DFT results

Calculations on a Ga atom (bonded to 4 O; 2.83 Å from the defect) at an O vacancy with one H 3.4 Å away (charge +1; as H on metal; the missing O was bonded to 1 In and 3 Ga; the metals nearest to the vacant site are Ga at 1.8 Å, Ga at 2.0 Å, Ga at 2.2 Å, In at 2.7 Å and Ga at 3.3 Å) in amorphous indium-gallium oxide (1:2 In:Ga) with HSE06 on r2SCAN geometries (remark: such values missed their lab check; a learned potential made the glass) yield a quadrupole coupling C_Q of ⁷¹Ga of 30.4 MHz.